First-principles data

| crystal | symmetry | system | theory | strain energy per atom [meV atom⁻¹] | longitudinal stress in uniaxial tension (+) or compression (−) [GPa] |
|---|---|---|---|---|---|
| Ge₃Si₂C | Imm2, #44 | +3% [001] uniaxial strain, lateral dimensions fixed | SevenNet-0 (machine-learned potential) | 5.733 | 3.374 |